Computed values

Task: estimate the hybrid DFT (HSE06) result for triclinic Rb2LuGaBr5Cl (P1) (remark: doubtful: the cell is unstable against strain in DFT).
Answer: arithmetic mean of the Voigt and Reuss shear moduli 3.86 GPa, E_Hill 10.51 GPa, Poisson's ratio from the Hill-averaged bulk and shear moduli 0.360, polycrystalline longitudinal sound velocity 2.137 km/s, polycrystalline transverse sound velocity 0.999 km/s and elastic Debye temperature θD 101.0 K

Task: estimate the PET-OMAD-S (machine-learned potential) result for rhombohedral ordered Mg0.2Hg0.8S (R3m).
Answer: arithmetic mean of the Voigt and Reuss shear moduli 14.32 GPa, E_Hill 39.69 GPa, elastic stiffness coefficient c11 83.57 GPa, elastic stiffness coefficient c12 49.29 GPa, elastic stiffness coefficient c13 42.60 GPa and elastic stiffness coefficient c33 86.57 GPa

Q: What does SG4 give for rhombohedral Ba2AsI (R-3m)?
A: The arithmetic mean of the Voigt and Reuss shear moduli is 14.15 GPa, the E_Hill is 35.92 GPa, the elastic stiffness coefficient c11 is 47.99 GPa, the elastic stiffness coefficient c12 is 15.30 GPa and the elastic stiffness coefficient c13 is 17.96 GPa.

Q: What does N12 give for SrCaAuSb (F-43m)?
A: The arithmetic mean of the Voigt and Reuss shear moduli is 27.07 GPa, the E_Hill is 67.09 GPa, the elastic stiffness coefficient c11 is 88.74 GPa, the elastic stiffness coefficient c12 is 19.92 GPa and the elastic stiffness coefficient c44 is 23.04 GPa.

Task: estimate the SevenNet-l3i5+D3(BJ) (machine-learned potential) result for LaSeO3Cl (P21/m).
Answer: arithmetic mean of the Voigt and Reuss shear moduli 11.94 GPa, E_Hill 31.88 GPa, Poisson's ratio from the Hill-averaged bulk and shear moduli 0.335, polycrystalline longitudinal sound velocity 3.664 km/s, polycrystalline transverse sound velocity 1.825 km/s and elastic Debye temperature θD 213.6 K

Q: What does PET-MAD-S 1.6 (machine-learned potential) give for trigonal Rb2KCl3 (P-3m1)?
A: The arithmetic mean of the Voigt and Reuss shear moduli is 10.15 GPa, the E_Hill is 25.37 GPa, the elastic stiffness coefficient c11 is 29.49 GPa, the elastic stiffness coefficient c12 is 8.41 GPa, the elastic stiffness coefficient c13 is 12.55 GPa and the elastic stiffness coefficient c33 is 25.94 GPa.

Q: What does SevenNet-l3i5 (machine-learned potential) give for monoclinic Mg2Zn2HfSnO8 (C2/m)?
A: The arithmetic mean of the Voigt and Reuss shear moduli is 63.63 GPa, the E_Hill is 165.1 GPa, the Poisson's ratio from the Hill-averaged bulk and shear moduli is 0.297, the polycrystalline longitudinal sound velocity is 6.070 km/s, the polycrystalline transverse sound velocity is 3.260 km/s and the elastic Debye temperature θD is 473.7 K.

Q: What does PET-OMat-S (machine-learned potential) give for monoclinic ordered La3NSe1.5S0.5 (C2)?
A: The arithmetic mean of the Voigt and Reuss shear moduli is 41.87 GPa, the E_Hill is 106.5 GPa, the Poisson's ratio from the Hill-averaged bulk and shear moduli is 0.272, the polycrystalline longitudinal sound velocity is 4.579 km/s, the polycrystalline transverse sound velocity is 2.562 km/s and the elastic Debye temperature θD is 292.2 K.

Q: What does DFT (PBEsol) give for tetragonal CuBS2 (I-42d)?
A: The arithmetic mean of the Voigt and Reuss shear moduli is 67.35 GPa, the E_Hill is 171.8 GPa, the elastic stiffness coefficient c11 is 190.8 GPa, the elastic stiffness coefficient c12 is 98.42 GPa, the elastic stiffness coefficient c13 is 97.11 GPa and the elastic stiffness coefficient c33 is 180.2 GPa.

Task: estimate the PET-OMAD-S (machine-learned potential) result for CaRhSiN (P4/nmm).
Answer: arithmetic mean of the Voigt and Reuss shear moduli 62.68 GPa, E_Hill 160.1 GPa, elastic stiffness coefficient c11 172.3 GPa, elastic stiffness coefficient c12 70.65 GPa, elastic stiffness coefficient c13 92.66 GPa and elastic stiffness coefficient c33 247.4 GPa

Q: What does HSE03 give for rhombohedral FrRuF6 (R-3m)?
A: The arithmetic mean of the Voigt and Reuss shear moduli is 4.87 GPa, the E_Hill is 12.77 GPa, the elastic stiffness coefficient c11 is 20.81 GPa, the elastic stiffness coefficient c12 is 8.71 GPa, the elastic stiffness coefficient c13 is 5.18 GPa and the elastic stiffness coefficient c33 is 21.23 GPa.

Q: What does SevenNet-0 (machine-learned potential) give for hexagonal Sc2HfO (P63/mmc) (remark: doubtful: it relaxed to a cell whose proportions differ from the given one's by over 8%)?
A: The arithmetic mean of the Voigt and Reuss shear moduli is 17.52 GPa, the E_Hill is 50.59 GPa, the elastic stiffness coefficient c11 is 236.5 GPa, the elastic stiffness coefficient c12 is 217.8 GPa, the elastic stiffness coefficient c13 is 81.19 GPa and the elastic stiffness coefficient c33 is 184.8 GPa.